DFT results

* lone Ti adatom at a step of Al(100) whose edge runs along a close-packed row: GGA-PBEsol (remark: the adatom is metastable, as it's lower once it enters or rearranges the surface) energy at the lower step edge relative to the terrace -0.621 eV